Calculated properties

When Cl substituting for O (Cl(O)) in monoclinic O₃RbTa (Wyckoff site 4i, x = 0.33, y = 0, z = 0.91) is calculated with r2SCAN with HSE06 band edges, the transition level above valence band (+1/0) is 4.25 eV and the transition level below conduction band (+1/0) is 0.88 eV.
We ran r2SCAN meta-GGA on the neutral Pt vacancy (V(Pt)) in CNiPtSc₂ [P4/mmm, No. 123] (Pt-rich) and found that its unrelaxed formation energy is 2.33 eV and its change of net moment is 0.0 μB.
We ran r2SCAN+rVV10 on the (010) surface of La6P5 [C2/m] (ending in half a plane of La2P over La2P2) and found that its tensile surface stress averaged over directions is 0.3 N/m.
We ran HSE06 hybrid DFT on the complex formed by Be substituting for B and the N vacancy (Be(B)–V(N)) in h-BN and found that its binding energy (positive if they attract) (Be_B(0) + v_N(+1) + h⁺ → Be_B–v_N(+2)) is 2.45 eV, its binding energy (positive if they attract) (Be_B(-1) + v_N(+1) → Be_B–v_N(0)) is 2.98 eV, its binding energy (positive if they attract) (Be_B(-1) + v_N(0) → Be_B–v_N(-1)) is 1.90 eV and its binding energy (positive if they attract) (Be_B(-1) + v_N(-1) → Be_B–v_N(-2)) is 0.66 eV.
We ran r2SCAN meta-GGA on the neutral O vacancy (V(O)) in Ca₂NO₃P [Pnma, No. 62] (4c position, (x, y, z) = (0.49, 0.25, 0.55), oxygen-rich environment) and found that its formation energy is 5.2 eV.
When Mg on the Zn site (Mg(Zn)) in CdMgSe₄Zn₂ [I4̄2m, No. 121] (optimal growth conditions for forming the defect) is calculated with r2SCAN+rVV10 with HSE06 band edges, the formation energy with Fermi level in mid gap is 0.00 eV.
We ran r2SCAN meta-GGA on MgYZn(112̄0) [P6̄2m, No. 189] (terminated by half a layer of Mg over 2 Mg and, on the other side, terminated by half a layer of Mg over 2 Y) and found that its mean surface energy is 1.22 J/m² and its mean tensile surface stress averaged over directions is 0.9 N/m.
We ran PBE0 on the complex formed by Ge substituting for Si and Mg substituting for Si (Ge(Si)–Mg(Si)) in beta-N₄Si₃ (remark: Ge_Si–Mg_Si(-2) is lower with its parts further apart) and found that its transition level above valence band (-1/-2) is 1.89 eV.